According to r2SCAN meta-GGA, cubic Cu₆GaO₈ (Fm3̄m, cubic) (remark: the magnetic order is undecided) has a magnetic moment of 0.07 Bohr magnetons per atom.

According to r²SCAN+rVV10, orthorhombic Ca₃BiAs (Pmmn, orthorhombic) has a magnetic moment of 0.00 Bohr magnetons per atom.

According to r2SCAN meta-GGA, triclinic Cu₃Mn(IO₃)₆ (P1̄, triclinic) (remark: the magnetic order is undecided) has a magnetic moment of 0.14 Bohr magnetons per atom.

According to r²SCAN+rVV10, orthorhombic BaGdAgTe₃ (Cmcm, orthorhombic) (remark: the magnetic order is undecided) has a magnetic moment of 0.00 Bohr magnetons per atom.

At the r2SCAN meta-GGA level, Sr3Pd2Au3 (Cmcm) shows a magnetic moment of 0.00 Bohr magnetons per atom.

At the r²SCAN+rVV10 level, Ag3Hg2Ga3Te8 (P-4) shows a magnetic moment of 0.00 Bohr magnetons per atom.

At the r²SCAN+rVV10 level, orthorhombic K₄BaI₆ (Cmcm, orthorhombic) shows a magnetic moment of 0.00 Bohr magnetons per atom.

At the r²SCAN+rVV10 level, Sn24Ge7WTe32 (R3m) shows a magnetic moment of 0.06 Bohr magnetons per atom.

According to r²SCAN+rVV10, Cs3Bi4 (Immm) has a magnetic moment of 0.00 Bohr magnetons per atom.

At the r2SCAN meta-GGA level, α-NaVO3 (C2/c) shows a magnetic moment of 0.00 Bohr magnetons per atom.

At the r2SCAN meta-GGA level, pyrochlore Pt₂In₂O₇ shows a magnetic moment of 0.00 Bohr magnetons per atom.

According to r2SCAN meta-GGA, NaTl-type LiCd (Fd3̄m, cubic) has a magnetic moment of 0.00 Bohr magnetons per atom.

According to r²SCAN+rVV10, monoclinic Y₂Ge₂O₇ (P2₁/c, monoclinic) has a magnetic moment of 0.00 Bohr magnetons per atom.

At the r2SCAN meta-GGA level, CsCl-type OsAl shows a magnetic moment of 0.00 Bohr magnetons per atom.

At the HSE06+D3 level, InGaTe3 (Cc) shows a magnetic moment of 0.00 Bohr magnetons per atom.

According to r2SCAN meta-GGA, hexagonal NbFe₆Ge₆ (P6/mmm, hexagonal) has a magnetic moment of 0.00 Bohr magnetons per atom.

At the r²SCAN+rVV10 level, Cu2FeSn3S8 (R-3m) shows a magnetic moment of 0.00 Bohr magnetons per atom.

According to r2SCAN meta-GGA, hexagonal BaSm₄Si₃O₁₂Se (P6₃, hexagonal) (remark: 4f moments left out) has a magnetic moment of 0.00 Bohr magnetons per atom.

At the r²SCAN+rVV10 level, orthorhombic Cs₂AgVS₄ (Fddd, orthorhombic) shows a magnetic moment of 0.00 Bohr magnetons per atom.

At the r2SCAN meta-GGA level, Ti3CuN (Cmcm) shows a magnetic moment of 0.00 Bohr magnetons per atom.

According to r2SCAN meta-GGA, BeSnAsP (Cc) has a magnetic moment of 0.00 Bohr magnetons per atom.

At the r²SCAN+U level, orthorhombic La₃Cu₂₈ZrO₄₈ (Fmm2, orthorhombic) (remark: the magnetic order is undecided) shows a magnetic moment of 0.01 Bohr magnetons per atom.

According to r²SCAN+U, triclinic Mg₈V₅O₁₆ (P1, triclinic) (remark: the magnetic order is undecided) has a magnetic moment of 0.00 Bohr magnetons per atom.

According to r2SCAN meta-GGA, trigonal ZrRh₃Zn₂ (P3̄m1, trigonal) has a magnetic moment of 0.00 Bohr magnetons per atom.